DFT results

compound, space group, case, theory, remark, calculated energy band gap [eV]
Sr2ZrPt3Sb4, "P-4m2, tetragonal", -, AM05, -, 0.00
ordered Sn0.5Si2.5N4, "Pm, monoclinic", +6.75% shear strain between [010] and [001], evGW@r2SCAN, -, 5.40
Pb3In2O5Se, "P4/mmm, tetragonal", on the lattice of Ba3In2O5Se, SCAN0, "doubtful: the k-points may have missed a band edge, or a crossing of bands", 1.55
TiNb4, "C2/m, monoclinic", -1.6% uniaxial strain along [100], HSE06, -, 0.00
LaMnGe, P4/nmm, +1% uniaxial strain along [001], HSE06, -, 0.00
ordered In0.25Al0.75Sb0.625As0.375, "P3m1, trigonal", -0.5% biaxial strain in the (0001) plane, r2SCAN, doubtful: the gap is so narrow that the bands may be crossed or inverted, 0.10
Ba2SnSb2, "Immm, orthorhombic", -, r2SCAN, -, 0.00
TiCoAl, "P-62m, hexagonal", -, PBEsol+SOC, -, 0.00
SiGe7, P-4m2, +1.5% uniaxial strain along [001], HSE06, -, 0.70
GeBi4S7, "Cm, monoclinic", -, rev-vdW-DF2, -, 0.75
InPS3Se, "P1, triclinic", -, LDA, -, 1.91
Sc4RuCo2Zn, "R-3m, rhombohedral", -, PBEsol+DMFT, -, 0.00
Zn4Si3GeO12, P-1, -, WC, -, 3.40
Fe13Ge3, "Pm-3m, cubic", +1.5% uniaxial strain along [111], HSE06, -, 0.00
PdNi3B2, Fmm2, +1% uniaxial strain along [100], BEEF-vdW, -, 0.00
CdZn5Se2Te4, "P3m1, trigonal", -, PBEsol, -, 0.30
AuAg2, "Immm, orthorhombic", -, HSE06, -, 0.00
Pt3Ge, I4/mcm, at 3 GPa, revTPSS, -, 0.00
SnSc2Se2Te2, "Imm2, orthorhombic", -, PBEsol, doubtful: the gap is so narrow that the bands may be crossed or inverted, 0.10
C3H5NS2, "P-1, triclinic", at 6 GPa, HSE06+D3, -, 3.37
HfFePb2O6, "Fm-3m, cubic", -, PBEsol, -, 0.00
TaNb2MoCo8, "P3m1, trigonal", at 10 GPa, HSE06, -, 0.00
PbFCl-type CaFCl, -, -2.4% biaxial strain in the (001) plane, evGW@r2SCAN, -, 10.14
VNO2F6, Cmmm, -, DD-r2SCANH, -, 7.82